LDA predicts that W3MoS4Se4 [Pm] (+1.5% uniaxial strain along [010]) has a hole mass (harmonic mean over directions) of 0.756 m_e.
LDA gives GeScSb3Te7 [P3m1] (remark: doubtful: the gap is so narrow that the bands may be inverted) a hole mass (harmonic mean over directions) of 0.072 m_e.
LDA predicts that Ca2H3PO6 [P-62m] (+1.2% uniaxial strain along [0001]) has a hole mass (harmonic mean over directions) of 1.247 m_e, an energy relative to the unstrained cell of 0.488 meV/atom and a uniaxial stress, positive in tension of 1.335 GPa.
r²SCAN+rVV10 gives barium monoferrite (BaFe2S4) (+2.4% biaxial strain in the (001) plane) a hole mass (harmonic mean over directions) of 2.218 m_e and a largest spin moment on one atom of 3.262 μB.
r2SCAN predicts that a 2D slab of PbSe (+1% uniaxial strain in its plane, at right angles to a shortest lattice vector) has a hole mass (harmonic mean over directions) of 0.147 m_e, an energy relative to the unstrained cell of 0.473 meV/atom and a uniaxial stress, positive in tension of 0.341 N/m.
PBE+D3(BJ) predicts that Hf2S3Se [P3m1] (at 2 GPa) has a hole mass (harmonic mean over directions) of 0.288 m_e.
r2SCAN gives a 2D slab of CdMnCl4 (remark: doubtful) a hole mass (harmonic mean over directions) of 1.400 m_e.
PBEsol gives In2AlBN4 [Cm] (on the lattice of Ga2AlBN4) a hole mass (harmonic mean over directions) of 1.194 m_e.